First-principles data

crystal  symmetry  system  theory  remark  result  measured
ZrNbN2  P4/mmm  +3.38% shear strain between [110] and [001]  PBEsol  without LO-TO splitting  top zone-centre optical mode 533 cm⁻¹  -
NaAgS  No. 216  -  r2SCAN  -  formation energy per atom -0.69 eV per atom  -
In4O4I3Br  No. 8  -  r²SCAN+D3(BJ)-ATM  -  hole effective mass (harmonic mean over directions) 0.669 m₀  -
Pd2PtAg  P4/mmm  -  SevenNet-0 (machine-learned potential)  -  K0 158 GPa  -
LuZrZn6  P-6m2  -  MACE-MPA-0 (machine-learned potential)  -  V/N 17.2 Å^3/atom  -
Y2AsN  No. 123  at 5 GPa  r2SCAN  -  V/N 19.2 Å^3/atom  -
Sn2S3Te  No. 164  +1% biaxial strain in the (0001) plane, other dimensions held  r²SCAN+rVV10+SOC  -  strain energy per atom 2.257 meV/atom; average in-plane stress (tensile positive) 1.378 GPa  -
CdI2-type tin(IV) selenide  -  +1% uniaxial strain along [0001]  rev-vdW-DF2  doubtful: two programs disagree under rev-vdW-DF2  computed band gap 0.36 eV  unstrained SnSe2 (trigonal, P-3m1): band gap 0.97 eV (indirect)
MnSeF  No. 156  -  r²SCAN+rVV10  -  near-Fermi-level density of states (DOS, window half-width ≈ 0.2 eV) 0.324 states/eV per atom; mean Fermi velocity ⟨vF⟩ 3.210 10⁵ m/s; DOS spin polarization near EF 99.99 %; maximum local spin moment 3.991 μB  -
Mo2AlRh  Pmm2  -  PET-OMat-S (machine-learned potential)  -  formation energy per atom -0.18 eV per atom  -
AgCd2GaO4  No. 31  -  PBEsol  without LO-TO splitting  top zone-centre optical mode 625 cm⁻¹  -
Cd2Mg2SeTe3  No. 160  -  PET-OMAD-S (machine-learned potential)  -  isotropic shear modulus μ (Hill approximation) 11.35 GPa; Hill Young's modulus EH 31.06 GPa; stiffness matrix element C11 57.88 GPa; stiffness matrix element C12 31.38 GPa; stiffness matrix element C13 28.10 GPa; stiffness matrix element C33 64.22 GPa  -
Cs3Au2Br  No. 71  -  DD-r²SCANH  -  computed Eg (direct) 4.405 eV  -
WRuAl  I4mm  -  WC  -  near-Fermi-level density of states (DOS, window half-width ≈ 0.2 eV) 0.471 states/eV per atom; mean Fermi velocity ⟨vF⟩ 4.666 10⁵ m/s; ħω_p (directional average) 4.657 eV; bare in-plane plasma frequency ωp,ab 4.556 eV; bare c-axis plasma frequency ωp,c 4.851 eV; orientation-averaged ρλ product 12.06 10⁻¹⁶ Ω m²  -
AuAlSnS4  No. 82  -  r2SCAN  -  formation energy per atom -0.62 eV per atom  -
Hf4IrAu  No. 123  +3% uniaxial strain along [001]  HSE06  -  V/N 19.9 Å^3/atom  -
Sr3Ca3GeO8  No. 12  +3% biaxial strain in the (001) plane  r2SCAN  -  d_max from Ca to its first coordination shell 2.535 Å; out-of-plane strain ε⊥ for the (001) orientation -1.586 %  -
Cu2InAlS4  No. 121  -3% uniaxial strain along [001]  HSE06  -  lowest optical phonon frequency at Γ (imaginary shown as negative) 74.28 cm⁻¹  -
Mg2ZrTi  No. 99  -  r²SCAN+rVV10  -  formation energy per atom 0.02 eV per atom  -
Sr2MgAl  No. 99  -  PBEsol  -  volumetric mass density 2.799 g/cm³; mean NN distance 3.256 Å; lattice constant a 3.812 Å; length of lattice vector c 9.246 Å; mean bond length between the Mg site and its 13 nearest neighbours 3.461 Å  -
YCrF6  No. 148  -1.5% biaxial strain in the (0001) plane  PET-OMat-S (machine-learned potential)  -  lowest optical phonon frequency at Γ (imaginary shown as negative) 35.02 cm⁻¹  -
molybdenum diphosphide  No. 12  +3% biaxial strain in the (001) plane  PET-OMat-S (machine-learned potential)  without LO-TO splitting  top zone-centre optical mode 429 cm⁻¹  -
Zn3Al2S5Se  No. 146  -1% biaxial strain in the (0001) plane  r2SCAN  without LO-TO splitting  top zone-centre optical mode 441 cm⁻¹  -
In3Al3Sb2As4  No. 156  at 4 GPa  MS0  -  computed Eg (direct) 0.795 eV  -